Relaxed structures from a DFT study of N on O's site at the threading mixed (a+c) dislocation in ZnO (P63mc)

They can include metastable forms and reference structures, such as a clean host or a free molecule. Learned potentials proposed many of the starting structures, and made any amorphous part.

The defect in the dipole's cell (NO335Zn336, charge -1), relaxed in r2SCAN:
672
Lattice="19.4025 -19.5811 2.2742 19.1206 19.5811 -3.3933 0 0 10.4225" pbc="T T T"
O 21.898 9.301 -1.951
O 17.108 12.091 -2.02
O 23.551 12.128 -1.979
O 15.618 14.949 -1.988
O 20.342 12.109 -1.926
O 18.884 14.926 -1.831
O 22.127 14.932 -1.815
Zn 28.385 7.462 -1.746
Zn 13.817 10.28 -1.665
Zn 26.74 10.239 -1.596
O 20.872 17.724 -1.614
O 17.667 17.751 -1.637
Zn 15.414 7.35 -1.51
Zn 15.463 13.062 -1.479
Zn 25.166 7.483 -1.409
Zn 17.025 10.208 -1.427
Zn 23.517 10.262 -1.376
Zn 25.183 13.055 -1.392
Zn 26.903 4.74 -1.349
Zn 18.698 7.417 -1.303
Zn 21.957 7.458 -1.27
Zn 20.278 10.235 -1.324
Zn 18.703 13.033 -1.308
Zn 21.954 13.047 -1.279
Zn 17.223 15.861 -1.219
Zn 32.511 1.292 -1.081
Zn 20.522 4.664 -1.094
Zn 23.749 4.68 -1.134
Zn 20.499 15.837 -1.136
Zn 35.716 0.895 -1.006
Zn 28.869 2.086 -1.043
Zn 25.748 1.912 -0.907
Zn 19.259 18.634 -0.913
Zn 30.688 -0.55 -0.805
Zn 19.358 1.902 -0.812
Zn 22.558 1.9 -0.826
O 32.872 4.749 -0.665
Zn 27.713 -0.84 -0.552
Zn 21.335 -0.891 -0.48
Zn 24.537 -0.89 -0.517
O 8.452 1.937 -0.509
O 11.652 1.882 -0.522
Zn 34.57 3.757 -0.459
O 7.219 4.703 -0.284
O 31.689 -4.443 -0.173
Zn 26.591 -3.667 -0.176
Zn 13.009 0.554 -0.204
O 10.551 4.62 -0.119
O 9.028 7.472 -0.081
Zn 29.894 -3.57 -0.01
Zn 3.638 0.915 0.025
Zn 6.842 0.929 0.016
Zn 10.025 0.873 0.009
Zn 28.391 -6.433 0.143
O 29.989 4.68 0.07
O 10.694 10.31 0.052
Zn 17.033 -3.748 0.165
Zn 5.58 3.73 0.246
O 12.306 7.38 0.171
O 28.302 7.496 0.218
Zn 8.831 3.71 0.312
O 13.869 10.297 0.331
Zn 31.626 -6.33 0.444
O 13.956 4.4 0.361
Zn 7.361 6.538 0.438
O 26.678 10.28 0.373
Zn 12.125 3.569 0.524
Zn 31.654 3.704 0.489
O 15.473 7.356 0.49
O 15.513 13.095 0.514
N 33.829 -1.725 0.623
O 26.882 4.705 0.616
Zn 10.594 6.466 0.607
Zn 29.978 6.548 0.63
O 25.134 7.482 0.56
O 17.06 10.222 0.562
O 23.49 10.281 0.597
O 25.13 13.106 0.582
Zn 15.582 -6.589 0.703
O 12.34 -4.742 0.654
O 18.724 7.401 0.683
O 21.957 7.445 0.708
O 20.284 10.242 0.656
O 18.724 13.053 0.677
O 21.936 13.08 0.699
O 10.741 -7.503 0.82
Zn 33.382 -3.596 0.835
O 32.388 1.794 0.812
O 17.251 4.547 0.786
O 23.756 4.645 0.841
Zn 12.232 9.279 0.793
Zn 28.348 9.348 0.829
O 17.273 15.885 0.778
O 20.497 15.883 0.849
O 28.924 1.957 0.928
O 20.538 4.62 0.891
Zn 13.826 6.325 0.942
Zn 13.802 12.2 0.949
Zn 14.006 -9.366 0.959
O 35.703 1.042 0.981
Zn 14.045 -3.952 1.061
O 25.774 1.852 1.075
Zn 26.796 6.592 1.103
Zn 15.401 9.265 1.072
Zn 25.131 9.349 1.145
O 19.25 18.693 1.068
O 7.591 -7.478 1.204
Zn 12.421 -6.607 1.239
O 9.295 -4.696 1.227
O 30.608 -0.536 1.169
O 16.167 1.717 1.196
O 19.375 1.829 1.174
O 22.58 1.845 1.157
Zn 28.544 3.849 1.171
Zn 17.071 12.101 1.203
Zn 15.577 14.944 1.227
Zn 35.42 -0.927 1.349
Zn 17.079 6.472 1.261
Zn 23.592 6.538 1.335
Zn 18.66 9.296 1.255
Zn 21.912 9.326 1.283
Zn 20.333 12.107 1.303
Zn 23.564 12.13 1.259
Zn 10.823 -9.36 1.423
O 27.713 -0.927 1.421
Zn 15.583 3.624 1.367
Zn 20.353 6.523 1.384
Zn 18.866 14.896 1.385
Zn 22.114 14.909 1.415
O 6.196 -4.64 1.482
O 11.332 -1.957 1.531
O 21.349 -0.963 1.504
O 24.555 -0.958 1.464
Zn 32.436 -0.89 1.538
Zn 25.394 3.745 1.484
O 34.512 3.92 1.503
O 14.93 -1.372 1.573
O 18.128 -1.022 1.572
Zn 18.905 3.726 1.564
Zn 22.173 3.737 1.588
Zn 17.635 17.674 1.576
Zn 20.844 17.681 1.614
Zn 9.251 -6.584 1.72
O 8.165 -1.829 1.668
Zn 34.131 1.987 1.723
Zn 10.944 -3.846 1.779
O 23.361 -3.753 1.788
O 26.629 -3.749 1.816
O 4.961 -1.835 1.754
O 12.966 0.581 1.751
Zn 27.433 1.001 1.778
Zn 30.644 1.426 1.757
O 20.14 -3.76 1.875
Zn 17.824 0.904 1.939
Zn 20.998 0.945 1.906
Zn 24.208 0.951 1.863
O 20.131 -14.89 2.033
O 23.353 -14.884 1.959
O 21.908 -6.546 2.044
O 25.152 -6.537 2.008
O 29.968 -3.646 2.001
O 10.044 0.947 1.981
O 3.662 0.963 2.007
O 6.872 0.98 1.996
O 21.898 -12.115 2.12
O 25.147 -12.097 2.087
O 23.571 -9.325 2.107
O 26.835 -9.3 2.143
O 28.426 -6.476 2.132
O 16.97 -3.882 2.126
Zn 7.818 -3.719 2.101
Zn 29.387 -1.728 2.133
Zn 14.851 0.632 2.12
O 16.969 -14.829 2.236
O 20.34 -9.342 2.223
O 18.695 -6.592 2.244
Zn 4.618 -3.722 2.234
Zn 22.973 -1.852 2.215
Zn 26.174 -1.842 2.201
O 5.607 3.778 2.23
Zn 19.826 -18.692 2.327
O 18.685 -12.094 2.297
Zn 19.775 -1.859 2.285
O 8.875 3.776 2.302
Zn 16.59 -1.973 2.389
Zn 13.055 -1.467 2.354
Zn 9.825 -0.979 2.357
Zn 6.58 -0.924 2.435
O 31.38 3.756 2.41
O 7.386 6.575 2.421
Zn 21.756 -15.881 2.542
O 17.111 -9.334 2.504
O 31.678 -6.343 2.452
Zn 21.777 -4.645 2.536
Zn 25 -4.627 2.497
Zn 3.353 -0.935 2.474
O 12.207 3.669 2.528
O 15.471 -12.086 2.646
Zn 28.3 -4.542 2.601
Zn 33.041 4.697 2.593
O 10.637 6.499 2.595
O 29.843 6.561 2.6
Zn 18.566 -15.906 2.654
Zn 23.532 -13.059 2.682
Zn 25.204 -10.234 2.737
Zn 23.544 -7.441 2.683
Zn 26.787 -7.402 2.713
O 15.489 -6.547 2.668
Zn 18.637 -4.694 2.723
Zn 11.727 1.736 2.697
Zn 2.051 1.855 2.725
Zn 5.268 1.881 2.705
Zn 8.484 1.87 2.722
Zn 20.317 -13.081 2.779
Zn 21.982 -10.268 2.782
Zn 28.44 -10.229 2.836
Zn 20.354 -7.473 2.808
O 12.276 9.277 2.79
O 28.257 9.325 2.798
O 13.914 -9.31 2.924
Zn 30.034 -7.358 2.904
O 13.846 -3.67 2.911
O 33.413 -3.609 2.901
Zn 7.232 4.673 2.94
O 13.881 6.319 2.946
Zn 17.141 -13.051 3.035
Zn 18.778 -10.262 2.977
Zn 31.608 -4.41 3.016
O 13.857 12.188 2.951
O 12.308 -12.054 3.127
Zn 17.166 -7.474 3.106
O 28.348 3.713 3.138
Zn 10.531 4.578 3.091
O 26.697 6.524 3.073
Zn 9.005 7.47 3.137
O 15.442 9.242 3.068
O 25.079 9.317 3.115
O 12.331 -6.511 3.207
Zn 15.507 -4.66 3.215
O 18.676 9.276 3.24
O 17.1 12.103 3.195
O 23.551 12.128 3.232
O 15.612 14.988 3.231
Zn 15.586 -10.261 3.329
Zn 30.029 4.74 3.312
O 17.112 6.43 3.251
O 23.538 6.482 3.31
O 21.896 9.3 3.26
Zn 10.655 10.326 3.267
O 20.344 12.107 3.284
O 10.733 -9.288 3.388
O 35.485 -0.836 3.356
O 15.647 3.545 3.374
O 20.343 6.478 3.365
Zn 12.242 7.375 3.379
O 18.891 14.919 3.375
O 22.13 14.93 3.395
Zn 13.97 -13.045 3.48
O 32.403 -0.594 3.482
O 25.288 3.652 3.459
Zn 13.842 4.401 3.541
Zn 28.361 7.491 3.469
Zn 13.817 10.291 3.544
Zn 14.005 -7.474 3.573
O 18.908 3.657 3.555
O 22.125 3.663 3.57
Zn 26.731 10.249 3.616
O 17.66 17.724 3.565
O 20.869 17.718 3.597
O 9.165 -6.507 3.688
O 10.806 -3.708 3.744
O 30.563 1.307 3.714
O 34.187 2.095 3.707
Zn 15.412 7.355 3.701
Zn 15.46 13.082 3.737
Zn 12.409 -10.232 3.791
Zn 33.837 -1.843 3.8
O 24.136 0.862 3.844
O 27.344 0.896 3.764
Zn 25.158 7.486 3.802
Zn 17.021 10.215 3.786
Zn 23.514 10.263 3.835
Zn 25.18 13.058 3.819
Zn 12.511 -4.681 3.903
O 17.782 0.832 3.916
O 20.949 0.866 3.886
Zn 26.886 4.742 3.867
Zn 18.695 7.419 3.908
Zn 21.954 7.458 3.942
Zn 20.277 10.233 3.888
Zn 18.708 13.027 3.906
Zn 21.954 13.045 3.933
Zn 17.213 4.604 3.994
Zn 17.243 15.837 4.011
Zn 10.839 -7.46 4.066
O 7.735 -3.639 4.073
O 29.292 -1.895 4.123
O 14.773 0.579 4.081
Zn 20.519 4.665 4.117
Zn 23.743 4.68 4.077
Zn 20.504 15.831 4.078
O 4.576 -3.663 4.212
O 22.921 -1.923 4.194
O 26.124 -1.921 4.179
Zn 35.719 0.926 4.167
Zn 32.5 1.303 4.179
Zn 28.868 2.106 4.163
O 19.838 -18.621 4.311
O 19.721 -1.932 4.263
O 12.967 -1.327 4.318
O 9.738 -0.887 4.343
Zn 25.749 1.913 4.306
Zn 19.258 18.624 4.299
Zn 7.637 -7.471 4.446
O 16.591 -2.098 4.366
O 6.517 -0.851 4.416
Zn 30.653 -0.563 4.418
Zn 16.152 1.854 4.406
Zn 19.358 1.903 4.399
Zn 22.558 1.901 4.386
O 21.772 -15.829 4.522
Zn 9.329 -4.725 4.474
O 21.716 -4.689 4.511
O 24.964 -4.669 4.48
O 3.316 -0.875 4.454
O 18.564 -15.822 4.629
O 28.288 -4.603 4.6
O 32.936 4.811 4.562
O 23.54 -13.021 4.66
O 25.209 -10.218 4.718
O 23.52 -7.45 4.66
O 26.795 -7.415 4.7
O 18.542 -4.75 4.69
Zn 6.194 -4.663 4.72
Zn 21.334 -0.89 4.731
Zn 24.532 -0.889 4.695
Zn 27.704 -0.839 4.67
O 2.023 1.912 4.704
O 5.236 1.936 4.685
O 8.453 1.936 4.702
O 11.652 1.881 4.689
Zn 34.582 3.743 4.738
O 20.308 -13.034 4.753
O 21.963 -10.247 4.756
O 28.471 -10.217 4.825
O 20.298 -7.481 4.777
Zn 11.252 -2.079 4.772
Zn 14.897 -1.298 4.804
Zn 18.114 -0.911 4.795
O 18.736 -10.242 4.946
O 30.084 -7.367 4.906
Zn 8.128 -1.881 4.897
O 7.22 4.703 4.927
O 17.108 -12.988 5
Zn 23.344 -3.684 5.014
Zn 26.589 -3.667 5.034
Zn 4.932 -1.874 4.984
Zn 13.009 0.554 5.006
Zn 18.235 -17.727 5.06
O 17.082 -7.499 5.073
O 31.68 -4.416 5.053
Zn 20.146 -3.677 5.107
O 10.551 4.62 5.092
O 9.029 7.473 5.13
Zn 23.388 -14.916 5.191
Zn 25.142 -6.483 5.239
O 15.353 -4.768 5.169
Zn 29.872 -3.549 5.214
Zn 3.64 0.915 5.236
Zn 6.843 0.928 5.227
Zn 10.026 0.872 5.22
Zn 20.189 -14.931 5.27
Zn 25.156 -12.099 5.317
O 15.52 -10.248 5.295
Zn 23.585 -9.298 5.341
Zn 21.922 -6.491 5.279
O 29.869 4.787 5.272
O 10.694 10.312 5.263
O 13.898 -12.995 5.447
Zn 21.939 -12.12 5.357
Zn 26.821 -9.277 5.369
Zn 28.389 -6.431 5.356
Zn 17.036 -3.745 5.376
O 12.306 7.381 5.382
O 28.273 7.534 5.435
Zn 17.063 -14.89 5.484
Zn 18.765 -12.11 5.541
Zn 20.387 -9.317 5.464
O 13.901 -7.511 5.538
Zn 18.742 -6.534 5.487
Zn 5.582 3.73 5.457
Zn 8.832 3.71 5.523
O 13.869 10.301 5.541
Zn 31.591 4.006 5.621
O 13.956 4.401 5.572
Zn 7.363 6.538 5.649
O 26.665 10.295 5.585
Zn 17.193 -9.339 5.745
Zn 31.62 -6.324 5.659
Zn 12.125 3.569 5.735
O 15.472 7.359 5.701
O 15.502 13.119 5.725
O 12.32 -10.252 5.756
O 33.837 -1.727 5.802
O 26.854 4.713 5.831
Zn 10.595 6.466 5.818
O 25.121 7.489 5.77
O 17.055 10.233 5.774
O 23.484 10.286 5.809
O 25.124 13.113 5.793
Zn 15.586 -12.116 5.879
Zn 15.585 -6.583 5.913
O 12.343 -4.735 5.866
Zn 29.952 6.637 5.871
O 18.72 7.406 5.894
O 21.951 7.448 5.919
O 20.28 10.247 5.868
O 18.719 13.062 5.889
O 21.932 13.083 5.91
O 10.74 -7.492 6.031
Zn 33.335 -3.637 6.027
O 17.25 4.548 5.997
Zn 12.233 9.28 6.003
Zn 28.337 9.382 6.05
O 17.261 15.895 5.999
O 28.938 1.982 6.131
O 20.534 4.622 6.102
O 23.745 4.647 6.052
O 20.491 15.883 6.061
Zn 14.01 -9.357 6.17
O 35.746 1.021 6.152
O 32.553 1.359 6.152
Zn 13.826 6.326 6.153
Zn 13.801 12.203 6.161
Zn 14.047 -3.943 6.273
O 25.783 1.853 6.288
Zn 26.781 6.6 6.315
Zn 15.4 9.268 6.283
O 19.238 18.691 6.276
Zn 12.413 -12.106 6.372
O 7.588 -7.47 6.413
Zn 12.422 -6.601 6.449
O 9.295 -4.692 6.438
O 30.607 -0.586 6.36
O 16.168 1.718 6.407
O 19.377 1.829 6.386
O 22.583 1.846 6.369
Zn 28.511 3.863 6.403
Zn 25.124 9.354 6.357
Zn 17.06 12.116 6.413
Zn 15.537 14.982 6.436
Zn 35.486 -0.912 6.545
Zn 17.077 6.473 6.473
Zn 23.585 6.54 6.548
Zn 18.655 9.302 6.466
Zn 21.907 9.329 6.495
Zn 20.326 12.112 6.516
Zn 23.56 12.134 6.471
Zn 10.815 -9.348 6.63
O 27.72 -0.927 6.642
Zn 15.583 3.625 6.578
Zn 20.348 6.525 6.595
Zn 18.854 14.904 6.605
Zn 22.109 14.912 6.628
O 6.196 -4.637 6.692
O 11.332 -1.954 6.742
O 21.35 -0.963 6.715
O 24.556 -0.958 6.676
Zn 32.505 -0.643 6.695
Zn 25.377 3.741 6.698
O 34.524 3.88 6.701
O 14.929 -1.373 6.783
O 18.128 -1.021 6.784
Zn 18.902 3.726 6.776
Zn 22.166 3.736 6.8
Zn 17.608 17.691 6.805
Zn 20.834 17.683 6.826
Zn 9.248 -6.579 6.932
O 8.165 -1.827 6.879
Zn 30.679 1.479 6.932
O 18.226 -17.654 7.038
Zn 10.944 -3.844 6.99
O 23.361 -3.752 6.999
O 26.626 -3.75 7.026
O 4.96 -1.835 6.966
O 12.967 0.582 6.962
Zn 27.455 1.004 6.984
Zn 34.209 1.959 6.97
O 20.142 -3.758 7.086
Zn 21 0.945 7.117
Zn 24.214 0.95 7.073
O 20.137 -14.886 7.244
O 23.356 -14.883 7.17
O 25.152 -6.536 7.22
O 29.955 -3.655 7.22
O 10.045 0.948 7.192
Zn 17.825 0.905 7.15
O 3.665 0.961 7.218
O 6.872 0.98 7.207
O 21.902 -12.113 7.331
O 25.148 -12.097 7.298
O 23.573 -9.325 7.318
O 21.909 -6.545 7.255
O 28.424 -6.48 7.344
O 16.972 -3.88 7.337
Zn 7.817 -3.717 7.312
Zn 14.852 0.633 7.331
O 20.345 -9.34 7.434
O 26.835 -9.302 7.354
Zn 4.619 -3.722 7.446
Zn 22.974 -1.851 7.427
Zn 26.178 -1.84 7.411
Zn 29.412 -1.726 7.361
O 5.607 3.778 7.442
Zn 19.826 -18.687 7.536
O 16.977 -14.83 7.452
O 18.693 -12.092 7.509
O 18.7 -6.587 7.455
Zn 19.775 -1.857 7.497
O 31.398 3.653 7.462
O 8.875 3.775 7.514
Zn 16.591 -1.971 7.601
Zn 13.054 -1.464 7.565
Zn 9.825 -0.978 7.568
Zn 6.579 -0.924 7.646
O 7.385 6.575 7.632
O 17.123 -9.323 7.713
O 31.678 -6.342 7.66
Zn 21.777 -4.644 7.748
Zn 24.999 -4.626 7.709
Zn 3.351 -0.937 7.685
O 12.208 3.669 7.739
Zn 21.76 -15.881 7.753
O 15.496 -12.059 7.847
Zn 28.292 -4.547 7.814
Zn 33.063 4.632 7.81
O 10.636 6.497 7.807
O 29.871 6.501 7.834
Zn 18.576 -15.901 7.869
Zn 23.535 -13.059 7.893
Zn 25.204 -10.234 7.949
Zn 23.545 -7.441 7.895
Zn 26.786 -7.404 7.925
O 15.493 -6.543 7.878
Zn 18.639 -4.691 7.935
Zn 11.728 1.736 7.908
Zn 2.056 1.852 7.936
Zn 5.27 1.88 7.917
Zn 8.484 1.87 7.933
Zn 20.322 -13.079 7.992
Zn 21.985 -10.267 7.994
Zn 28.441 -10.228 8.047
Zn 20.357 -7.471 8.02
O 33.397 -3.56 8.023
O 12.275 9.272 8
O 28.266 9.305 8.016
O 13.923 -9.302 8.137
Zn 30.035 -7.356 8.118
O 13.849 -3.667 8.124
Zn 17.148 -13.048 8.243
Zn 18.783 -10.259 8.189
Zn 31.61 -4.404 8.228
Zn 7.232 4.672 8.152
O 13.881 6.317 8.157
O 13.856 12.173 8.162
O 12.312 -12.042 8.34
Zn 17.171 -7.466 8.319
Zn 10.531 4.577 8.302
O 26.704 6.522 8.283
Zn 9.005 7.469 8.348
O 15.444 9.237 8.279
O 25.082 9.316 8.327
O 12.333 -6.507 8.418
Zn 15.509 -4.657 8.425
O 28.381 3.719 8.364
O 18.68 9.272 8.45
Zn 15.601 -10.239 8.545
O 35.472 -0.829 8.504
Zn 30.119 4.662 8.536
O 17.114 6.427 8.463
O 23.543 6.483 8.523
Zn 10.655 10.322 8.477
O 10.732 -9.279 8.598
O 32.416 -0.567 8.638
O 15.647 3.544 8.586
O 20.346 6.476 8.576
Zn 12.242 7.371 8.59
Zn 14.005 -12.971 8.706
O 25.299 3.656 8.672
Zn 14.008 -7.465 8.785
O 18.91 3.656 8.766
O 22.13 3.663 8.782
Zn 13.842 4.399 8.753
O 9.164 -6.503 8.9
O 30.545 1.299 8.884
O 34.222 2.095 8.94
Zn 12.411 -10.212 8.997
O 10.806 -3.705 8.955
O 27.338 0.894 8.97
Zn 12.511 -4.676 9.114
Zn 33.809 -1.815 9.111
O 17.782 0.83 9.127
O 20.949 0.865 9.097
O 24.136 0.862 9.054
Zn 17.214 4.602 9.206
Zn 10.841 -7.451 9.277
O 7.733 -3.637 9.285
O 14.773 0.577 9.292
O 4.571 -3.66 9.424
O 22.923 -1.923 9.406
O 26.13 -1.922 9.39
O 29.323 -1.886 9.359
O 19.847 -18.633 9.52
O 19.721 -1.933 9.475
O 12.966 -1.326 9.529
O 16.59 -2.101 9.578
O 9.736 -0.885 9.555
O 6.514 -0.849 9.627
Zn 16.152 1.852 9.617
O 21.772 -15.831 9.733
Zn 7.632 -7.457 9.66
Zn 9.328 -4.721 9.686
O 21.715 -4.689 9.723
O 24.965 -4.669 9.692
O 3.31 -0.874 9.665
O 18.569 -15.832 9.845
O 28.289 -4.603 9.813
O 23.538 -13.022 9.872
O 25.207 -10.218 9.93
O 23.519 -7.451 9.872
O 26.795 -7.416 9.912
O 18.54 -4.754 9.902
Zn 6.19 -4.657 9.933
O 2.02 1.911 9.915
O 5.234 1.936 9.896
O 20.305 -13.036 9.966
O 21.96 -10.248 9.968
O 28.469 -10.219 10.036
O 20.295 -7.484 9.989
Zn 11.251 -2.077 9.984
Zn 14.896 -1.3 10.016
Zn 18.113 -0.913 10.006
O 30.082 -7.373 10.118
Zn 8.125 -1.879 10.109
O 17.1 -12.998 10.209
O 18.732 -10.247 10.158
Zn 23.344 -3.685 10.226
Zn 4.927 -1.871 10.196
Zn 18.255 -17.738 10.282
O 17.078 -7.508 10.286
Zn 20.145 -3.68 10.319
Zn 23.388 -14.917 10.403
Zn 25.141 -6.483 10.45
O 15.352 -4.775 10.38
Zn 20.192 -14.933 10.484
Zn 25.155 -12.099 10.528
O 15.514 -10.269 10.511
Zn 21.92 -6.492 10.491
Zn 21.936 -12.121 10.569
Zn 23.583 -9.298 10.553
Zn 26.82 -9.277 10.58
Zn 17.063 -14.9 10.692
O 13.897 -13.046 10.667
Zn 20.383 -9.32 10.675
O 13.899 -7.52 10.75
Zn 18.738 -6.539 10.699
Zn 18.758 -12.116 10.752
O 12.32 -10.273 10.963
Zn 17.187 -9.348 10.959
Zn 15.579 -12.138 11.104
Zn 12.428 -12.124 11.591
O 18.218 -17.667 12.259
